DFT results

According to HSE06@PBE, Sb2Te3 [Pnma] has a theoretical band gap of 0.68 eV. Measurements on Sb2Te3 (R-3m) find a band gap of 0.3 eV (300 K).
At the HSE06@PBE level, Al4P2AsSb [Cm] shows a theoretical band gap of 1.41 eV.
At the GGA-PBE level, rutile TiO₂ shows a theoretical band gap of 1.90 eV. Measurements on TiO2 (P42/mnm) find a band gap of 3.0 eV (rutile).
At the HSE06+D3(BJ)-ATM level, the (101̄0) surface plane of Sc₂InN₃ [#164] (8.4 Å film) shows a theoretical band gap of 0.76 eV.
According to r²SCAN, the (010) surface of ScNbSi2 [Pmc21] (5.2 Å film) has a theoretical band gap of 0.00 eV.
At the GGA-PBE level, the (100) surface of α-cristobalite SiO2 [P41212] (7.6 Å film) shows a theoretical band gap of 5.27 eV. Measurements on bulk SiO2 (α-quartz, P3121) find a band gap of 8.9 eV.
According to HSE06@PBE, Ge2SiN4 [P21/m] has a theoretical band gap of 4.14 eV.
According to LDA, In3GaSe2S2 [Pm] has a theoretical band gap of 0.33 eV.
At the HSE06@PBE level, a (112̄0)-cut slab of LaLuO₃ (about 8 Å thick (on the ordered crystal's own axes)) shows a theoretical band gap of 4.34 eV.
According to HSE03, the (100) surface plane of Ga₃PAs₂ [#44] (5.9 Å film) has a theoretical band gap of 0.66 eV.
According to GGA-PBEsol, the (001) surface plane of Sc₂AlN₃ [#71] (18.5 Å film) has a theoretical band gap of 0.64 eV.
At the PBE0@PBE level, the (100) surface plane of ordered Hf₀.₅Zr₀.₅O₂ [#59] (7.1 Å film) shows a theoretical band gap of 6.15 eV.
According to GGA-PBEsol, Fe₂Co₃ [#12] has a theoretical band gap of 0.00 eV.
At the HSE06@PBE level, InGaTe₅ [#82] shows a theoretical band gap of 1.28 eV.
According to PBE0, HfTiZr2O8 [C222] has a theoretical band gap of 5.40 eV.
At the HSE06@PBE level, MgHg₂Te₃ [#119] shows a theoretical band gap of 0.84 eV.